compound  system  method  remark  ΔE_ads relative to the clean surface (positive = weaker adsorption) [eV]
SiH3SiH2 on Ni-terminated δ-Ni2Si(100) (b < a < c setting) with 13.4 Si nm⁻² preadsorbed  supercell area of 1.05 nm²  r²SCAN+rVV10//rev-vdW-DF2  the same calculation in rev-vdW-DF2 missed its lab check on clean surfaces; the surface itself rearranges; a bond is so stretched that an adsorbate may be little more than its pieces; the clean surface was searched harder than the layer  1.83
CH3O adsorbed on Ru(10-15) precovered with 2.4 Me-amd per nm²  1.69 nm² cell, Me-amd: N,N'-dimethylacetamidinate  r²SCAN+rVV10//rev-vdW-DF2  the same calculation in rev-vdW-DF2 missed its lab check on clean surfaces; the clean surface's cell may differ in width  0.46
MoO2F2 adsorbed on Mo(110) with a precoverage of 10.7 CO nm⁻²  supercell area of 1.12 nm²  optB88-vdW//rev-vdW-DF2  the same calculation in rev-vdW-DF2 missed its lab check on clean surfaces; it may split as it lands  1.87
CH2OH/Ir(111) with 1.9 acac nm⁻² preadsorbed  1.61 nm² cell, acac: acetylacetonate  RPBE//rev-vdW-DF2  the same calculation in rev-vdW-DF2 missed its lab check on clean surfaces; the clean surface's cell may differ in width  0.03
SiH3SiH2SiH2 on Si-terminated NbSi2(10-12) with 7.8 preadsorbed CH3O per nm²  supercell area of 1.53 nm²  r²SCAN+rVV10//rev-vdW-DF2  the same calculation in rev-vdW-DF2 missed its lab check on clean surfaces; the surface itself rearranges; the layer rearranges into a higher form than its reference, and a lower one may exist; an adsorbed state may be short-lived  1.88
atomic Co adsorbed on Al/Co-terminated CoAl(110) precovered with 2.2 I per nm²  supercell area of 0.91 nm²  RPBE//rev-vdW-DF2  the same calculation in rev-vdW-DF2 missed its lab check on clean surfaces; may include the slab's own magnetism; the program warned about an electronic state  0.09
AlH(CH3)2 adsorbed on Al-terminated θ-CuAl2(001) precovered with 3.8 (Cp) per nm²  1.83 nm² cell  RPBE//rev-vdW-DF2  the same calculation in rev-vdW-DF2 missed its lab check on clean surfaces; the surface itself rearranges; an adsorbed state may be short-lived; the search may have missed a lower arrangement of the layer; the clean surface's cell may differ in width; it binds differently on the clean surface  0.84
TiI4 adsorbed on Al-terminated γ-TiAl(110) precovered with 17.5 Al per nm²  supercell area of 1.37 nm²  optB88-vdW//rev-vdW-DF2  the same calculation in rev-vdW-DF2 missed its lab check on clean surfaces; an adsorbed state may be short-lived; it may split as it lands; it binds differently on the clean surface  -0.91
AlI3(ads) on (Al,Sc)-terminated Al3Sc(111) with Cl preadsorbed at 8.6 nm⁻²  supercell area of 1.16 nm²  optB88-vdW//rev-vdW-DF2  the same calculation in rev-vdW-DF2 missed its lab check on clean surfaces; it binds differently on the clean surface  1.67
RhCl3 adsorbed on Rh(111) already carrying 9.9 O adatoms per square nanometre  supercell area of 1.01 nm²  rev-vdW-DF2  this method missed its lab check on clean surfaces; the layer rearranges into a higher form than its reference, and a lower one may exist; an adsorbed state may be short-lived; it may split as it lands; the search may have missed a lower arrangement of the layer  2.45
Al(C2H5)3 on Al-terminated Al3Ta(110) with 17.2 preadsorbed Al atoms per nm²  supercell area of 1.4 nm²  optB88-vdW//rev-vdW-DF2  the same calculation in rev-vdW-DF2 missed its lab check on clean surfaces; an adsorbed state may be short-lived; it may split as it lands  0.32
SiH3CH3 adsorbed on Si-terminated C54-TiSi2(111) precovered with 10.3 Cl per nm²  1.36 nm² cell  RPBE//rev-vdW-DF2  the same calculation in rev-vdW-DF2 missed its lab check on clean surfaces; the surface itself rearranges; the layer rearranges into a lower form than its reference; may include a further rebuilding of the surface; it binds differently on the clean surface  -0.03
MoBr4 adsorbed on Si-terminated Mo3Si(110) precovered with 17.7 Si per nm²  1.35 nm² cell  r²SCAN+rVV10//rev-vdW-DF2  the same calculation in rev-vdW-DF2 missed its lab check on clean surfaces; the surface itself rearranges; it may split as it lands; the search may have missed a lower arrangement of the layer  0.88
CH on Si-terminated tetragonal WSi2(112) with 14.5 preadsorbed Si atoms/nm²  supercell area of 1.24 nm²  optB88-vdW//rev-vdW-DF2  the same calculation in rev-vdW-DF2 missed its lab check on clean surfaces; the surface itself rearranges; the search may have missed a lower arrangement of the layer  -0.28
SiH3 on Co/Si-terminated CoSi(100) with preadsorbed Cp (1.9 nm⁻²)  supercell area of 1.56 nm²  r²SCAN+rVV10//rev-vdW-DF2  the same calculation in rev-vdW-DF2 missed its lab check on clean surfaces; the slab's lower magnetic state isn't used; the clean surface's cell may differ in width  -0.05
SiH3SiH2SiH2 adsorbed on Ni/Si-terminated NiSi(111) precovered with 1.9 (EtCp) per nm²  1.54 nm² cell  RPBE//rev-vdW-DF2  the same calculation in rev-vdW-DF2 missed its lab check on clean surfaces; the clean surface's cell may differ in width  0.20
SiH3N(CH3)2 adsorbed on Ru/Si-terminated CsCl-type RuSi(110) precovered with 4.1 N(CH3)2 per nm²  supercell area of 0.97 nm²  rev-vdW-DF2  this method missed its lab check on clean surfaces; the surface itself rearranges; the layer rearranges into a higher form than its reference, and a lower one may exist; a pose with a barely broken bond is lower; an adsorbed state may be short-lived; it may split as it lands  1.23
RuCl2(CO)3 on Al-terminated RuAl(100) with 14.9 preadsorbed Al atoms per nm²  supercell area of 1.61 nm²  rev-vdW-DF2  this method missed its lab check on clean surfaces; the surface itself rearranges; it may split as it lands; an adsorbed state may be short-lived; the layer is metastable; the clean surface's cell may differ in width  0.28
atomic Cl adsorbed on Si-terminated tetragonal MoSi2(112) precovered with 3.6 (Cp) per nm²  1.65 nm² cell  rev-vdW-DF2  this method missed its lab check on clean surfaces; the search may have missed a lower arrangement of the layer; the clean surface's cell may differ in width  0.35
IrCl(CO)3(ads) on (Al,Ir)-terminated IrAl(110) with Cl preadsorbed at 5.9 nm⁻²  supercell area of 1.02 nm²  RPBE//rev-vdW-DF2  the same calculation in rev-vdW-DF2 missed its lab check on clean surfaces; the layer rearranges into a higher form than its reference, and a lower one may exist; an adsorbed state may be short-lived; it may split as it lands  1.48
SiH2I2 adsorbed on Si-terminated PtSi(011) (axes b < a < c) precovered with 10.1 F per nm²  supercell area of 1.58 nm²  rev-vdW-DF2  this method missed its lab check on clean surfaces; the surface itself rearranges; the layer rearranges into a lower form than its reference; an adsorbed state may be short-lived; it may split as it lands; the layer has a lower arrangement that the search missed; may include a further rebuilding of the surface; it binds differently on the clean surface  0.18
SiH3Cl/acac-covered CoSi2(111) (Si-terminated, 3.4 acac/nm²)  1.49 nm² cell, acac: acetylacetonate  r²SCAN+rVV10//rev-vdW-DF2  the same calculation in rev-vdW-DF2 missed its lab check on clean surfaces; the layer has a lower arrangement that the search missed; the clean surface's cell may differ in width  0.04
SiH2I2 adsorbed on Si-terminated IrSi(011) (axes b < a < c) precovered with 4.4 PF3 per nm²  supercell area of 1.57 nm²  RPBE//rev-vdW-DF2  the same calculation in rev-vdW-DF2 missed its lab check on clean surfaces; an adsorbed state may be short-lived; it may split as it lands; it binds differently on the clean surface  -0.05